First-principles data

With MACE-MPA-0 (machine-learned potential), we obtain for Yb2AgAuIn4 [Amm2, No. 38] (+3% uniaxial strain along [010]) a volume of 24.5 Å³/atom.